According to rev-vdW-DF2, PF3 adsorbed on Ru(0001) precovered with 3.8 N per nm² (1.59 nm² cell) has a shortest bond from adsorbate P to surface Ru of 2.22 Å and a F-P bond length within the adsorbate of 1.58 Å.